thermal ALD Mo on Mo(110), pulse sequence MoI4 → NH3 → H2, doses: 10 Pa for 2 s then 100 Pa for 10 s then 100 Pa for 10 s, with 5 s purges by a mean-field microkinetic model on optB88-vdW//rev-vdW-DF2 (worse than guessing on published processes) (remark: this model missed its lab check; no growth of Mo, with solid MoN favoured; that may be false, as this functional puts deposition too far uphill) => net Mo growth per cycle (100 °C) 0.00 atoms/nm², net Mo growth per cycle (200 °C) 0.0077 atoms/nm²